Calculated properties

| Crystal | Space group | Case | Theory | Remark | Surface energy [J/m2] |
|---|---|---|---|---|---|
| ZnPdBaSb<sub>2</sub>(110) surface | No. 129 | 9.5 Å thin film | r2SCAN | doubtful: it includes the strain energy of another functional's geometry | 0.63 |
| Pt<sub>8</sub>Hf(100) surface | No. 139 | 16.8 Å thin film | PET-MAD-S 1.6 (machine-learned potential) | - | 2.21 |
| InMgCa(001) surface | No. 129 | 16.4 Å thin film | r2SCAN | doubtful | 0.52 |
| Al4NP3 | R3m | (11-20) surface, 7.4 Å film | r2SCAN | - | 0.64 |
| Pb<sub>2</sub>SeTe(11-20) surface | No. 160 | 8.7 Å thin film | LDA | - | 0.40 |
| TiCoP | Pnma | (001) surface, 13.5 Å film | PET-OMAD-S (machine-learned potential) | - | 2.73 |
| AuNiPt<sub>4</sub>(101) surface | No. 123 | 10.7 Å thin film | HSEsol | doubtful: it includes the strain energy of another functional's geometry | 1.84 |
| GaZn<sub>2</sub>Ca<sub>3</sub>(110) surface | No. 123 | 5.1 Å thin film | PBEsol | - | 0.70 |
| TiTaMo3 | Fmm2 | (100) surface, 9.5 Å film | EAM (force field) | - | 2.28 |
| MnBiS2Br | C2/m | (100) surface, 18.7 Å film | PBEsol | not the ground state | 0.45 |
| Nb<sub>3</sub>Ti<sub>2</sub>N<sub>5</sub>(010) surface | No. 12 | 8.6 Å thin film | HSE06 | doubtful: it includes the strain energy of another functional's geometry | 1.25 |
| AlAuScLi(110) surface | No. 216 | 6.8 Å thin film | WC | doubtful: it includes the strain energy of another functional's geometry | 1.46 |
| ZnTaTiC(11-20) surface | No. 160 | 6.1 Å thin film | HSE06 | doubtful: it includes the strain energy of another functional's geometry | 2.50 |
| Al<sub>3</sub>NiTi<sub>2</sub>(10-10) surface | No. 194 | 4.4 Å thin film | HSE12s | doubtful: it includes the strain energy of another functional's geometry | 1.85 |
| MgLa2MnO6 | R-3 | (11-20) surface, 8.2 Å film | r2SCAN | - | 1.33 |
| In<sub>2</sub>PdSr<sub>2</sub>(001) surface | No. 12 | 11.0 Å thin film | r2SCAN+SOC | doubtful: it includes the strain energy of another functional's geometry | 0.66 |